PBEsol gives Mg$_{9}$AgIn$_{2}$ (space group P4/mmm, no. 123) a density of states within about 0.4 eV of the Fermi energy of 0.412 states/eV per atom.
HSE12s predicts that a neutral Al vacancy (site 3 of 3) in Sr2Zn3InAl4 (space group P-4m2) (30-atom cell) has a density of states within about 0.4 eV of the Fermi energy of 0.332 states/eV per atom.
HSE06 gives germanium incorporated on the silicon sublattice in Sc$_{3}$SiC (space group Pm$\bar{3}$m, no. 221) (1 in 8) a density of states within about 0.4 eV of the Fermi energy of 0.369 states/eV per atom.
r²SCAN+SOC predicts that zinc incorporated on the gold sublattice in Sc$_{4}$Ir$_{2}$Au (space group R$\bar{3}$m, no. 166) (1 in 4) has a density of states within about 0.4 eV of the Fermi energy of 0.538 states/eV per atom.
r2SCAN gives Al substituting for Ag in PtAg3 (space group Pm-3m) (1 in 24) a density of states within about 0.4 eV of the Fermi energy of 0.241 states/eV per atom.
r2SCAN gives a neutral vacant molybdenum site (next to 8 Mo) in TiNb$_{2}$Mo$_{3}$ (space group Cmm2, no. 35) (24-atom cell) a density of states within about 0.4 eV of the Fermi energy of 1.030 states/eV per atom.
r²SCAN+SOC predicts that ScPtIn$_{2}$ (space group Cmcm, no. 63) has a density of states within about 0.4 eV of the Fermi energy of 0.409 states/eV per atom.
HSE06 gives neutral oxygen at an interstitial site in Ca$_{4}$Cu (space group Pm$\bar{3}$m, no. 221) (40-atom cell) (remark: doubtful) a density of states within about 0.4 eV of the Fermi energy of 0.721 states/eV per atom.
BEEF-vdW predicts that LaPtAlO$_{6}$ (space group P312, no. 149) has a density of states within about 0.4 eV of the Fermi energy of 0.666 states/eV per atom.
r2SCAN predicts that a neutral vacant gallium site (8-fold site) in YRh$_{4}$NiGa$_{2}$ (space group P4/mmm, no. 123) (32-atom cell) has a density of states within about 0.4 eV of the Fermi energy of 0.502 states/eV per atom, a degree of spin polarisation around E$_{F}$ of -34.47 %, a net μ$_{spin}$ per cell of 8.352 μB and a largest atomic spin magnetic moment of 1.075 μB.
PBEsol predicts that a neutral bromine antisite on the molybdenum site in Mo$_{3}$S$_{3}$Br (space group R$\bar{3}$, no. 148) (28-atom cell) has a density of states within about 0.4 eV of the Fermi energy of 0.452 states/eV per atom.
r2SCAN gives a neutral As vacancy (next to 2 Mo, 1 P and 1 W) in W2Mo2P5As3 (space group Cm) (36-atom cell) a density of states within about 0.4 eV of the Fermi energy of 0.330 states/eV per atom.
HSE06 gives Ca$_{2}$Rh$_{4}$InGa$_{3}$ (space group C222, no. 21) a density of states within about 0.4 eV of the Fermi energy of 0.319 states/eV per atom.
r2SCAN predicts that Ni substituting for Ru (13-fold site) in NbRu3Si2 (space group P4/mmm) (1 in 12) has a density of states within about 0.4 eV of the Fermi energy of 0.449 states/eV per atom.
r2SCAN predicts that BiTeS2O (space group P4/nmm) has a density of states within about 0.4 eV of the Fermi energy of 0.163 states/eV per atom.
r2SCAN gives cadmium incorporated on the indium sublattice in MgTiPdIn (space group P4mm, no. 99) (1 in 8) a density of states within about 0.4 eV of the Fermi energy of 0.725 states/eV per atom.
PBEsol predicts that MgMnIn4S8 (space group R3m) (remark: not the ground state) has a density of states within about 0.4 eV of the Fermi energy of 0.119 states/eV per atom, a degree of spin polarisation around E$_{F}$ of 72.04 % and a largest atomic spin magnetic moment of 4.234 μB.
PBEsol predicts that cadmium incorporated on the zinc sublattice in ZnAl$_{3}$ (space group C2/m, no. 12) (1 in 9) has a density of states within about 0.4 eV of the Fermi energy of 0.379 states/eV per atom.
r²SCAN+SOC predicts that TiNb$_{14}$Al (space group P4/mmm, no. 123) has a density of states within about 0.4 eV of the Fermi energy of 1.182 states/eV per atom.
HSE12 predicts that Pd substituting for Cu (site 2 of 4) in SrCa3Cu4 (space group P3m1) (1 in 16) has a density of states within about 0.4 eV of the Fermi energy of 0.475 states/eV per atom.
r2SCAN predicts that the neutral oxygen self-interstitial in Sr$_{4}$TaTi$_{3}$O$_{12}$ (space group Im$\bar{3}$m, no. 229) (40-atom cell) has a density of states within about 0.4 eV of the Fermi energy of 0.018 states/eV per atom.
PBEsol gives iridium incorporated on the ruthenium sublattice in MgSc$_{3}$Ru$_{2}$ (space group P4/mmm, no. 123) (1 in 8) a density of states within about 0.4 eV of the Fermi energy of 0.526 states/eV per atom.
HSE12s gives chlorine incorporated on the oxygen sublattice (site 1 of 3) in Ca$_{2}$Co$_{3}$O$_{8}$ (space group C2/m, no. 12) (1 in 16) (remark: doubtful: the cells may be in different spin or electronic states, so their differences needn't come from the stated change) a density of states within about 0.4 eV of the Fermi energy of 0.000 states/eV per atom and a largest atomic spin magnetic moment of 1.181 μB.
PBEsol predicts that rhodium incorporated on the iridium sublattice in Mn$_{4}$IrCoSi$_{2}$ (space group P$\bar{4}$m2, no. 115) (1 in 4) has a density of states within about 0.4 eV of the Fermi energy of 0.649 states/eV per atom, a degree of spin polarisation around E$_{F}$ of 73.67 %, a net μ$_{spin}$ per cell of 24 μB and a largest atomic spin magnetic moment of 2.651 μB.